Simulation summary

| formula | space group | system | functional | net magnetic moment [μB/atom] |
|---|---|---|---|---|
| FeTaSe4 | #187 | on the lattice of FeTaS4 | DFT (LDA) | 0.23 |
| Fe3CoNi2 | C2/m | +2% uniaxial strain along [001] | DFT-PBE | 1.76 |